Computed values

orthorhombic Ga2MgSiN4 [Pmn21, orthorhombic] by Slack's formula on r2SCAN's elastic constants => κ_lat at room temperature from Slack's equation 19.1 W/m-K
dolomite CaMgC2O6, temperature: 300 by Boltzmann equation in the hybrid HSE06 => orientationally averaged κ_ph at room temperature from the BTE with HSE06 force constants 6.96 W/m-K, LTC in the most thermally resistive direction at room temperature from the phonon Boltzmann equation at the HSE06 level 6.15 W/m-K, highest-to-lowest directional ratio of lattice thermal conductivity κ_l at room temperature obtained by solving the BTE with HSE06 1.20, average phonon broadening relative to mode frequency at room temperature from the BTE with the HSE06 hybrid functional 1.59 %, off-diagonal share of the lattice thermal conductivity at room temperature in an HSE06 BTE calculation 4.96 % [experiment: thermal conductivity = 5.3 W/(m K) (dolomite, at Earth-surface temperature)]
Sc2SiS [R-3m] by DFT (r2SCAN) => volume per atom 19 Å³/atom
tetragonal Ni4ScP3 [P4/mmm, tetragonal], (1 1 3) surface plane, treated as non-magnetic by DFT (r2SCAN) => surface energy γ 1.3 J/m²